Simulation summary

Task: estimate the r2SCAN meta-GGA result for Ba2(CO3)F2 in Pbcn (at T = 300 K).
Answer: lattice thermal diffusivity 0.73 mm²/s and heat capacity weighted anharmonic linewidth percent of frequency 3.8

Task: estimate the r2SCAN meta-GGA result for K2Mg(H2P2O7)2·2H2O in P-1 (at T = 300 K).
Answer: lattice thermal diffusivity 0.68 mm²/s and heat capacity weighted anharmonic linewidth percent of frequency 4.0

Task: estimate the r2SCAN+rVV10 result for strontium phosphinate in C2/c (at T = 300 K).
Answer: lattice thermal diffusivity 1.8 mm²/s and heat capacity weighted anharmonic linewidth percent of frequency 2.1

Task: estimate the r2SCAN meta-GGA result for Na3WO4Cl in P4/nmm (at T = 300 K).
Answer: lattice thermal diffusivity 0.58 mm²/s and heat capacity weighted anharmonic linewidth percent of frequency 5.4